[HISS] H_i near the SiO2/Si0.75Ge0.25(001) interface, Si0.75Ge0.25 strained to Si, 0.9 Å into the Si0.75Ge0.25 from interface 2, 2 Si neighbours at charge +1, 1 Si at charge -1 (remark: one site in one model; a metastable level in HSE06; the same calculation in HSE06 missed its lab check): (+1/0) charge transition level above the VBM of Si0.75Ge0.25 = 0.98 eV, (0/-1) charge transition level above the VBM of Si0.75Ge0.25 = 0.67 eV